Simulation summary

crystal  case  theory  remark  core-level Mo 3d5/2 binding energy (from the Fermi level, calibrated to one measured line) [eV]  core-level Mo 3d5/2 binding-energy shift (relative to the substrate's own line) [eV]
Mo(110) (clean surface)  surface Mo atom (bonded to 10 Mo, and to O of the adsorbate; 0.1 Å above the adsorbate-free surface's top heavy atom) beside intact adsorbed MeOH, surface coverage 0.89 nm⁻²  PBEsol ΔSCF on r²SCAN+rVV10 geometries  at best metastable, as a reacted form is lower  227.88  -0.01